DFT results

| formula | system | method | remark | result |
|---|---|---|---|---|
| one additional He atom incorporated in an amorphous WSi2 matrix | in one cell, at the most stable site, with nearby atoms Si 2.50, Si 2.50, Si 2.58, Si 2.59, Si 2.61, Si 2.62, Si 2.62, W 2.94, W 2.95, W 3.32, W 3.32, W 3.52 Å away, without zero-point energy | r²SCAN | not checked against measurements; a learned potential made the glass | E_s at the lowest-energy site per atom, relative to gas-phase He 1.27 eV |
| one additional H atom incorporated in an amorphous Ta75Si25 matrix | mean over sampled cells, zero-point vibrations neglected | r²SCAN | this method missed its lab check on diffusion barriers; a learned potential made the glass | energy change per atom on dissolving from H2 gas into the most stable site -0.49 eV |
| an extra O atom in amorphous Ru50Zr50 | in one cell, at the most stable site, with nearby atoms Zr 2.18, Zr 2.18, Zr 2.22, Ru 2.23, Zr 2.33, Zr 2.60 Å away, without zero-point energy | PBEsol on rescaled r2SCAN geometries | not checked against measurements; a learned potential made the glass | solution energy per atom at the most stable site relative to triplet O2 gas -4.64 eV |
| one additional C atom incorporated in an amorphous Ti47N33O20 matrix | in a single cell, at the most stable site, nearest Ti atoms at 2.04, 2.11, 2.12, 2.18, 2.21, 2.24 Å, bare DFT energy without ZPE | RPBE on rescaled r2SCAN geometries | not checked against measurements; a most stable site has a host atom moved to another place, and a lower one may have been missed; a learned potential made the glass | E_sol per atom at the most stable site, diamond reference -0.87 eV |
| one additional Cl atom incorporated in an amorphous Ta4N matrix | in one cell, at the most stable site, with nearby atoms Ta 2.42, Ta 2.48, Ta 2.48, Ta 2.49, Ta 2.63, N 2.70, Ta 2.74 Å away, without zero-point energy | RPBE on rescaled r2SCAN geometries | not checked against measurements; a most stable site has a host atom moved to another place, and a lower one may have been missed; a learned potential made the glass | energy change per atom on dissolving from Cl2 gas into the most stable site -0.03 eV |
| one additional Br atom incorporated in an amorphous Ru50Ta50 matrix | mean over sampled cells, zero-point vibrations neglected | RPBE on rescaled r2SCAN geometries | not checked against measurements; a site's energy may be too low, if the glass itself settled; a most stable site has a host atom moved to another place, and a lower one may have been missed; a learned potential made the glass | energy change per atom on dissolving from Br2 gas into the most stable site 1.94 eV |
| one additional S atom incorporated in an amorphous TiSi matrix | in a single cell, at the most stable site, nearest Ti atoms at 2.39, 2.41, 2.45, 2.46, 2.46, 2.48 Å, bare DFT energy without ZPE | RPBE on rescaled r2SCAN geometries | not checked against measurements; a site's energy may be too low, if the glass itself settled; a most stable site has a host atom moved to another place, and a lower one may have been missed; a learned potential made the glass | solution energy per atom at the most stable site relative to triplet S2 gas -1.72 eV |
| one additional O atom incorporated in an amorphous Ti42C17N41 matrix | one cell, deepest site, neighbors: Ti (1.87 Å), Ti (1.99 Å), Ti (2.01 Å), Ti (2.25 Å), ZPE excluded | r²SCAN | not checked against measurements; a learned potential made the glass | solution energy per atom at the most stable site relative to triplet O2 gas -3.91 eV |
| one additional H atom incorporated in an amorphous Ru80P20 matrix | one cell, deepest site, neighbors: Ru (1.81 Å), Ru (1.87 Å), Ru (1.90 Å), Ru (2.08 Å), ZPE excluded | PBEsol on rescaled r2SCAN geometries | the same calculation in r2SCAN missed its lab check on diffusion barriers; a learned potential made the glass | energy change per atom on dissolving from H2 gas into the most stable site -0.17 eV |
| one additional B atom incorporated in an amorphous TiSi matrix | in one cell, at the most stable site, with nearby atoms Si 2.11, Si 2.15, Si 2.19, Ti 2.30, Ti 2.32, Si 2.37, Ti 2.39, Ti 2.47, Ti 2.77 Å away, without zero-point energy | PBEsol on rescaled r2SCAN geometries | not checked against measurements; a learned potential made the glass | solution energy per atom at the lowest-energy site, referenced to α-rhombohedral B -0.90 eV |
| an extra N atom in amorphous Ru70Ta30 | in one cell, at the most stable site, with nearby atoms Ru 2.03, Ta 2.06, Ta 2.07, Ta 2.17, Ru 2.24 Å away, without zero-point energy | r²SCAN | not checked against measurements; a learned potential made the glass | energy change per atom on dissolving from N2 gas into the most stable site -1.49 eV |
| one additional B atom incorporated in an amorphous Ru50Ta50 matrix | in one cell, at the most stable site, with nearby atoms Ru 2.09, Ru 2.12, Ru 2.13, Ta 2.36, Ru 2.44, Ta 2.47, Ta 2.54, Ta 2.81 Å away, without zero-point energy | RPBE on rescaled r2SCAN geometries | not checked against measurements; a learned potential made the glass | solution energy per atom at the lowest-energy site, referenced to α-rhombohedral B -1.15 eV |
| one additional O atom incorporated in an amorphous Ti38B25N37 matrix | one cell, deepest site, neighbors: Ti (1.91 Å), Ti (1.94 Å), Ti (2.05 Å), Ti (2.07 Å), ZPE excluded | PBEsol on rescaled r2SCAN geometries | not checked against measurements; a cell of the glass isn't fully settled; a learned potential made the glass | solution energy per atom at the most stable site relative to triplet O2 gas -4.52 eV |
| one additional F atom incorporated in an amorphous Ti47N33O20 matrix | one cell, most stable site, distances to neighboring Ti atoms 2.07, 2.15 and 2.17 Å, without ZPE correction | PBEsol on rescaled r2SCAN geometries | not checked against measurements; the glass itself settled at a site, which makes this unsure; a most stable site has a host atom moved to another place, and a lower one may have been missed; a learned potential made the glass | energy change per atom on dissolving from F2 gas into the most stable site -4.79 eV |
| one additional H atom incorporated in an amorphous Ta4N matrix | one cell, most stable site, distances to neighboring Ta atoms 1.92, 1.99 and 2.00 Å, without ZPE correction | RPBE on rescaled r2SCAN geometries | not checked against measurements; a learned potential made the glass | energy change per atom on dissolving from H2 gas into the most stable site -0.40 eV |
| an extra S atom in amorphous TaN | mean over cells, without zero-point energy | r²SCAN | not checked against measurements; the glass itself settled at a site, which makes this unsure; a most stable site has a host atom moved to another place, and a lower one may have been missed; a cell of the glass isn't fully settled; a learned potential made the glass | solution energy per atom at the most stable site relative to triplet S2 gas -1.79 eV |